Formula	Symmetry	System	Functional	Result	measured
Sc$_5$IrIn$_4$	P4/mmm	+1% biaxial strain parallel to (001)	SCAN+rVV10	DOS within ~0.2 eV of E$_F$ 0.704 states/eV per atom	-
Mn4N	Pm-3m	-	r2SCAN meta-GGA	DOS within ~0.2 eV of E$_F$ 0.855 states/eV per atom; electron spin polarization in an energy window around E$_F$ -65.79 %; largest atomic spin magnetic moment 3.898 μ_B	ordered moment 3.85 μB (perovskite type, for Mn, Mn(e) site, antiparallel to Mn(f))